DFT results

| compound | space group | system | theory | remark | E_g at σ_max(r2SCAN) [eV] |
|---|---|---|---|---|---|
| BAs | F-43m | in tension along [221], other stresses relaxed | HSE06 on r2SCAN geometries | on a coarse k-mesh that may miss the band edges | 0.58 |